DFT results

DFT-r2SCAN predicts that the AuCu4(010) surface [Immm] (5.3 Å film) has a theoretical band gap of 0.00 eV.

DFT (LDA) predicts that an isolated sheet of germanous oxide (GeO) [Imm2] (2 layers) has an electron affinity of 3.41 eV.

DFT-r2SCAN predicts that the zinc-blende ZnPo(110) surface (6.7 Å film) has an ionization potential of 4.98 eV.

HISS predicts that the (11-20) surface of Ti2NbMoC4 [R-3m] (6.1 Å film) has a theoretical band gap of 0.00 eV.

DFT-r2SCAN predicts that Rh2NiZn3 [P-3m1] has a formation energy of -0.39 eV/atom.

r2SCAN+SOC gives Hf2ZrIrN [Cmcm] a density of states within about 0.4 eV of the Fermi level of 0.451 states/eV per atom.

DFT-PBEsol predicts that a selenium substitutional on chlorine (site 2 of 2) in KLaIn2Cl6 [R3] (1 in 18) has a theoretical widest gap near the Fermi level of 1.845 eV and a theoretical gap between filled and empty levels of 0.269 eV.

PET-OMat-S (machine-learned potential) predicts that BaAu2SnSe4 [I222] has a bulk modulus of 25 GPa.

DFT-HSE06 predicts that the Sc4C2F(11-20) surface [R-3m] (8.2 Å film) has a theoretical band gap of 0.00 eV.

rev-vdW-DF2 predicts that a bromine substitutional on sulfur (3-fold site) in Sb2STe2 [Cm] (1 in 6) has a lattice constant a of 7.421 Å, a lattice constant b of 4.237 Å, a lattice constant c of 19.45 Å, a mean distance from the doped site to its 3 nearest neighbours of 3.096 Å and a change in volume per atom of 2.712 %.

DFT-HSE06 gives the KBiSSe(11-20) surface [R3m] (10.4 Å film) a surface energy of 0.38 J/m2.

DFT (LDA) predicts that the (100) surface of TlHF2 [I4/mcm] (11.7 Å film) has a theoretical band gap of 3.62 eV.

DFT-r2SCAN gives the Y5PdAl4(110) surface [P4/mmm] (5.0 Å film) a surface energy of 1.12 J/m2.

MACE-MPA-0+D3(BJ) (machine-learned potential) predicts that CdMg3Zn2O6 [Cm] has a volume of 12.6 Å³/atom.

PET-MAD-S 1.6+D3(BJ) (machine-learned potential) gives KMg3CdP3 [Pmm2] a volume of 23.2 Å³/atom.

r2SCAN+D4 predicts that a neutral strontium vacancy defect in NaSrAs [F-43m] (24-atom cell, from the pure elements) (remark: doubtful: it includes the strain energy of another functional's geometry) has a formation energy of 4.70 eV.

PET-OMat-S (machine-learned potential) predicts that Bi substituting for Te in Cd2Zn2Se3Te [C2] (1 in 4) has a substitution energy of 1.87 eV.

DFT-PBEsol predicts that CdHgS2 [P3m1] has a lattice constant a of 4.142 Å, a lattice constant c of 13.48 Å, a density of 6.254 g/cm³, a mean distance to the nearest neighbour of 2.531 Å and a shortest distance between two atoms of 2.524 Å.

HSE12s gives RuAl8 [I4/mmm] a density of states within about 0.2 eV of the Fermi level of 0.377 states/eV per atom.

DFT-HSE06 gives the K5H3F2(010) surface [C2/m] (7.7 Å film) an ionization potential of 4.07 eV.

PET-OMat-S (machine-learned potential) predicts that TaNb3Cr8 [P-4m2] has a bulk modulus of 220 GPa.

r2SCAN+SOC predicts that neutral antisite antimony on the rhodium sublattice (11-fold site) in SrRh6SbAs3 [P-6m2] (33-atom cell, from the pure elements) (remark: doubtful: it includes the strain energy of another functional's geometry) has a formation energy of 2.90 eV.

DFT-HSE06 gives the (110) surface of RbKCdO2 [I4mm] (5.6 Å film) an electron affinity of 1.61 eV.

DFT-HSE06 gives the BiAsSe(110) surface [Pnma] (5.2 Å film) an ionization potential of 4.60 eV.

DFT-PBEsol gives a titanium substitutional on niobium in Nb2Ge [I4/mcm] (1 in 16) a substitution energy of -0.41 eV.

DFT-PBEsol predicts that Cr4InAlC2 [P-6m2] has a formation energy of -0.12 eV/atom.

DFT-PBEsol gives Sc3BiSe6 [P21/m] a formation energy of -1.34 eV/atom.

r2SCAN+rVV10 gives a neutral gold vacancy defect (14-fold site) in CaPd4Au8 [C2/m] (26-atom cell) a density of states within about 0.4 eV of the Fermi level of 0.389 states/eV per atom.

PBEsol+SOC gives UCu2As2 [P-3m1] a magnetic moment of 0.35 μB/atom.

mBEEF gives a neutral germanium vacancy defect (site 2 of 2) in YGe2TaO8 [I-4] (24-atom cell, from the pure elements) (remark: doubtful: it includes the strain energy of another functional's geometry) a formation energy of 10.24 eV.

DFT-PBEsol predicts that PtPd3Ni4 [I4/mmm] has a bulk modulus of 221 GPa.

DFT-HSE06 predicts that the (11-20) surface of Pt3Ni [R-3m] (4.1 Å film) has a density of states within about 0.2 eV of the Fermi level of 0.275 states/eV per atom, a spin polarisation near the Fermi level of -19.16 % and a largest spin moment on one atom of 1.394 μB.